We ran PBE0-D3(BJ) on the gas-phase reaction Ga(NEtMe)3 + NH3 → Ga(NH2)(NEtMe)2 + HNEtMe (remark: not checked against measurements) and found that its reaction enthalpy change, ΔH_rxn (298 K) is -5.0 kJ/mol and its molar reaction entropy Δ_rS_m at 298 K and 1 bar is 45 J/(mol K). We ran optB88-vdW//PBE0-D3(BJ) on the gas-phase reaction cyclo[CH(CH(CH3)2)CH2CH2CH(CH3)CH2CH2] → cyclo[CH(CH3)CH2CH2CHCH2CH2] + CH3CHCH3 (remark: not checked against measurements) and found that its molar enthalpy of reaction at 298 K is 321.7 kJ/mol. When the gas-phase reaction AlBr3 + HF → AlFBr2 + HBr is calculated with ωB97M-V//PBE0-D3(BJ), the reaction enthalpy change, ΔH_rxn (298 K) is -24.4 kJ/mol, the reaction Gibbs energy, ΔrG, at T = 298 K and p = 1 bar is -28 kJ/mol, the reaction Gibbs energy, ΔrG, at T = 500 K and p = 1 bar is -31 kJ/mol and the reaction Gibbs energy, ΔrG, at T = 700 K and p = 1 bar is -35 kJ/mol. When the gas-phase silylation reaction WOCl4 + SiHCl3 → WO(SiCl3)Cl3 + HCl is calculated with PBE0-D3(BJ)//ωB97X-D3(BJ) (remark: not checked against measurements), the enthalpy change from reactants to products at 298 K is 63.4 kJ/mol. We ran optB88-vdW//PBE0-D3(BJ) on the gas-phase reaction cyclo[C(CH(CH3)2)CH2CH2C(CH3)CHCH] → cyclo[C(C(CH2)(CH3))CH2CH2C(CH3)CHCH] + H2 (remark: not checked against measurements) and found that its molar enthalpy of reaction at 298 K is 85.8 kJ/mol. When the gas-phase reaction SiCl3N(C(CH3)(NCH(CH3)2))(CH(CH3)2) → SiCl3N(C(CH3)(NCHCH3))(CH(CH3)2) + CH3 is calculated with CCSD(T)//PBE0-D3(BJ) (remark: not checked against measurements), the molar enthalpy of reaction at 298 K is 324.8 kJ/mol. When the gas-phase reaction SeHEt → SeH2 + C2H4 is calculated with ωB97M(2)//PBE0-D3(BJ) (remark: not checked against measurements), the reaction enthalpy change, ΔH_rxn (298 K) is 89.6 kJ/mol. We ran r2SCAN-D4//ωB97X-D3(BJ) on the gas-phase oxidative addition RhCp + HCl → RhHCpCl (remark: the same calculation in ωB97M-V missed its lab check on transition metals' reaction enthalpies) and found that its enthalpy change from reactants to products at 298 K is -229.4 kJ/mol. We ran r2SCAN-D4//PBE0-D3(BJ) on the gas-phase reaction tmeda → CH3N(CH3)CH2CH2 + N(CH3)2 (tmeda: tetramethylethylenediamine) (remark: not checked against measurements) and found that its molar enthalpy of reaction at 298 K is 282.2 kJ/mol. When the gas-phase reaction Al(N(CH3)2)F2 → Al(N(CH3)2)F + F is calculated with ωB97M-V//PBE0-D3(BJ) (remark: not checked against measurements), the molar enthalpy of reaction at 298 K is 660.9 kJ/mol. We ran PW6B95-D3(BJ)//ωB97X-D3(BJ) on the homogeneous gas-phase ligand metathesis TiBr4 + SiH3N(CH3)2 → Ti(N(CH3)2)Br3 + SiH3Br (remark: not checked against measurements) and found that its enthalpy change from reactants to products at 298 K is -8.6 kJ/mol. We ran r2SCAN-D4//ωB97X-D3(BJ) on the gas-phase silylation MoOF4 + Si2H6 → MoO(SiH3)F3 + SiH3F (remark: not checked against measurements) and found that its enthalpy change from reactants to products at 298 K is -9.1 kJ/mol.